First-principles data

[transition-state theory on optB88-vdW//r2SCAN+rVV10] a-SiO2 with an OH site density of 4.1 sites/nm², reaction [C2H3O2]* + Ru(acac)2(CO)2 → [C2H3O2]Ru(acac)2(CO)* + CO (Ru(acac)2(CO)2 = bis(acetylacetonato)dicarbonylruthenium) at a full inhibitor layer of acetic acid (bound by AcOH + OH* → C2H3O2* + H2O; 3.4 per nm²), surface cell area 1.45 nm², p = 10 Pa (remark: not checked against measurements; an unconfirmed saddle; crowded by its periodic images; one patch of a glass that a learned potential made; the slab has a lower form; with estimated vibrations): log10 of the first-order rate constant for reaction of the adsorbed species, in s⁻¹, at 250 °C = -11.8